Calculated properties

Crystal & Space group & Theory & Remark & SnSi3Ge4–SnSi3C4 mixing energy (Cm endmembers as reference) [meV per atom] \\
\hline
SnSi3Ge2C2 & Cm & DFT (r2SCAN) & doubtful: the cell and its end members may not have kept one structure & 24.57 \\
SnSi3Ge3C & Cm & DFT-PBEsol & doubtful: the cell and its end members may not have kept one structure & 124.4 \\